First-principles data

rock salt-type GaN:Mg,Si (4.17% Mg, 4.17% Si, relative to all cations), σ = 0, single SQS configuration, Ga44Mg2Si2N48 | DFT-PBEsol (remark: the same calculation in r2SCAN+rVV10 missed its lab check) | energy referenced to the wurtzite polymorph 802.2 meV per formula unit
GaN in the NaCl (B1) structure with 12.5% germanium on the metal sites and compensating metal vacancies on 4.17% of them, σ = 0, single SQS configuration, Ga40Ge6N48 | DFT-r2SCAN (remark: the same calculation in r2SCAN+rVV10 missed its lab check) | energy referenced to the wurtzite polymorph 824.4 meV per formula unit
zincblende AlN with 8.33% In cation substitution, σ = 0, single SQS configuration, Al44In4N48 | DFT-PBEsol (remark: not checked against measurements) | energy referenced to the wurtzite polymorph 44.6 meV per formula unit
rock salt-type AlN:Zn,Ta (33.3% Zn, 16.7% Ta, relative to all cations), σ = 0, single SQS configuration, Al24Zn16Ta8N48 | DFT-r2SCAN (remark: the same calculation in r2SCAN+rVV10 missed its lab check) | energy referenced to the wurtzite polymorph 312.1 meV per formula unit
layered hexagonal (held flat) Al0.83Sc0.17N with Y on 4.17% of the cation sites, stress-free, one quasi-random Al38Sc8Y2N48 cell | DFT-r2SCAN (remark: not checked against measurements) | energy referenced to the wurtzite polymorph 170.6 meV per formula unit
rock-salt AlN doped with 8.33 at.% B (cation basis), σ = 0, single SQS configuration, Al44B4N48 | HSE06 on r2SCAN+rVV10 geometries (remark: the same calculation in r2SCAN+rVV10 missed its lab check) | energy referenced to the wurtzite polymorph 383.4 meV per formula unit
rock salt-type AlN:Zn,Si (12.5% Zn, 12.5% Si, relative to all cations), σ = 0, single SQS configuration, Al36Zn6Si6N48 | DFT-PBEsol (remark: the same calculation in r2SCAN+rVV10 missed its lab check) | energy referenced to the wurtzite polymorph 332.3 meV per formula unit
rock salt AlN with Ca on 4.17% of the cation sites and Ti on 4.17% of the cation sites, stress-free, one quasi-random Al44Ca2Ti2N48 cell | r2SCAN+rVV10 (remark: this method missed its lab check) | energy referenced to the wurtzite polymorph 287.4 meV per formula unit
sphalerite-type Al0.75Sc0.25N with Zn and Si occupying 8.33% and 8.33% of the cation sublattice, respectively, σ = 0, single SQS configuration, Al28Sc12Si4Zn4N48 | r2SCAN+rVV10 (remark: not checked against measurements) | energy referenced to the wurtzite polymorph 95.5 meV per formula unit
rock salt-type AlN:Mg,Ti (25% Mg, 25% Ti, relative to all cations), σ = 0, single SQS configuration, Al24Mg12Ti12N48 | HSE06 on r2SCAN+rVV10 geometries (remark: the same calculation in r2SCAN+rVV10 missed its lab check) | energy referenced to the wurtzite polymorph 26.6 meV per formula unit
zincblende Ga0.75Sc0.25N with 2.08% Y cation substitution, σ = 0, single SQS configuration, Ga35Sc12YN48 | DFT-r2SCAN (remark: not checked against measurements) | energy referenced to the wurtzite polymorph 58.1 meV per formula unit
Sc-doped layered hexagonal AlN (29.2% of cation sites, layers held flat), σ = 0, single SQS configuration, Al34Sc14N48 | DFT-PBEsol (remark: not checked against measurements) | energy referenced to the wurtzite polymorph 60.3 meV per formula unit
La-doped layered hexagonal Al0.83Sc0.17N (4.17% of cation sites, layers held flat), σ = 0, single SQS configuration, Al38Sc8La2N48 | HSE06 on r2SCAN+rVV10 geometries (remark: not checked against measurements) | energy referenced to the wurtzite polymorph 199.6 meV per formula unit
rock salt GaN with Sc on 66.7% of the cation sites, stress-free, one quasi-random Sc32Ga16N48 cell | DFT-r2SCAN (remark: the same calculation in r2SCAN+rVV10 missed its lab check) | energy referenced to the wurtzite polymorph 4.0 meV per formula unit
rock-salt Al0.67Sc0.33N doped with 12.5 at.% Gd (cation basis), σ = 0, single SQS configuration, Al26Sc16Gd6N48 | HSE06 on r2SCAN+rVV10 geometries (remark: the same calculation in r2SCAN+rVV10 missed its lab check) | energy referenced to the wurtzite polymorph 182.5 meV per formula unit
Lu-doped layered hexagonal Al0.67Sc0.33N (12.5% of cation sites, layers held flat), σ = 0, single SQS configuration, Al26Sc16Lu6N48 | DFT-r2SCAN (remark: not checked against measurements) | energy referenced to the wurtzite polymorph 80.2 meV per formula unit
zinc blende ZnO with Na on 25% of the cation sites and Ga on 25% of the cation sites, stress-free, one quasi-random Zn24Na12Ga12O48 cell | DFT (LDA) (remark: not checked against measurements) | energy referenced to the wurtzite polymorph 27.7 meV per formula unit
rock-salt ZnO doped with 33.3 at.% Mg (cation basis), σ = 0, single SQS configuration, Zn32Mg16O48 | DFT-PBEsol (remark: the same calculation in r2SCAN+rVV10 missed its lab check) | energy referenced to the wurtzite polymorph 72.9 meV per formula unit
zinc blende Al0.67Sc0.33N with Y on 2.08% of the cation sites, stress-free, one quasi-random Al31Sc16YN48 cell | r2SCAN+rVV10 (remark: not checked against measurements) | energy referenced to the wurtzite polymorph 111.8 meV per formula unit
rock-salt AlN doped with 8.33 at.% Sc (cation basis), σ = 0, single SQS configuration, Al44Sc4N48 | DFT (LDA) (remark: the same calculation in r2SCAN+rVV10 missed its lab check) | energy referenced to the wurtzite polymorph 142.9 meV per formula unit
layered hexagonal (held flat) AlN with Zn on 4.17% of the cation sites and Zr on 4.17% of the cation sites, stress-free, one quasi-random Al44Zn2Zr2N48 cell | DFT-r2SCAN (remark: not checked against measurements) | energy referenced to the wurtzite polymorph 214.9 meV per formula unit
zincblende AlN with 16.7% Y cation substitution, σ = 0, single SQS configuration, Al40Y8N48 | HSE06 on r2SCAN+rVV10 geometries (remark: not checked against measurements) | energy referenced to the wurtzite polymorph 86.7 meV per formula unit
rock-salt AlN doped with 8.33 at.% La (cation basis), σ = 0, single SQS configuration, Al44La4N48 | DFT (LDA) (remark: the same calculation in r2SCAN+rVV10 missed its lab check) | energy referenced to the wurtzite polymorph 339.5 meV per formula unit
rock salt-type AlN:Mg,Mo (25% Mg, 8.33% Mo, relative to all cations), σ = 0, single SQS configuration, Al32Mg12Mo4N48 | DFT-r2SCAN (remark: the same calculation in r2SCAN+rVV10 missed its lab check) | energy referenced to the wurtzite polymorph 124.6 meV per formula unit
rock-salt Al0.83Sc0.17N doped with 2.08 at.% In (cation basis), σ = 0, single SQS configuration, Al39Sc8InN48 | r2SCAN+rVV10 (remark: this method missed its lab check) | energy referenced to the wurtzite polymorph 228.1 meV per formula unit
Er-doped layered hexagonal GaN (41.7% of cation sites, layers held flat), σ = 0, single SQS configuration, Ga28Er20N48 | DFT-r2SCAN (remark: not checked against measurements) | energy referenced to the wurtzite polymorph 190.8 meV per formula unit
sphalerite-type AlN with Ca and Hf occupying 12.5% and 12.5% of the cation sublattice, respectively, σ = 0, single SQS configuration, Al36Ca6Hf6N48 | DFT (LDA) (remark: not checked against measurements) | energy referenced to the wurtzite polymorph 71.2 meV per formula unit
rock salt-type GaN:Mg,Hf (12.5% Mg, 12.5% Hf, relative to all cations), σ = 0, single SQS configuration, Ga36Mg6Hf6N48 | DFT (LDA) (remark: the same calculation in r2SCAN+rVV10 missed its lab check) | energy referenced to the wurtzite polymorph 471.8 meV per formula unit
layered hexagonal (held flat) GaN with Y on 41.7% of the cation sites, stress-free, one quasi-random Ga28Y20N48 cell | DFT-r2SCAN (remark: not checked against measurements) | energy referenced to the wurtzite polymorph 183.6 meV per formula unit
layered hexagonal (held flat) AlN with Zn on 25% of the cation sites and V on 12.5% of the cation sites, stress-free, one quasi-random Al30Zn12V6N48 cell | HSE06 on r2SCAN+rVV10 geometries (remark: not checked against measurements) | energy referenced to the wurtzite polymorph 190.5 meV per formula unit
rock-salt GaN doped with 25 at.% Lu (cation basis), σ = 0, single SQS configuration, Ga36Lu12N48 | DFT-r2SCAN (remark: the same calculation in r2SCAN+rVV10 missed its lab check) | energy referenced to the wurtzite polymorph 576.8 meV per formula unit
Zn/Mo co-substituted GaN in the layered hexagonal phase, kept flat, with cation-site fractions of 12.5% and 4.17%, respectively, σ = 0, single SQS configuration, Ga40Zn6Mo2N48 | DFT (LDA) (remark: not checked against measurements) | energy referenced to the wurtzite polymorph 358.8 meV per formula unit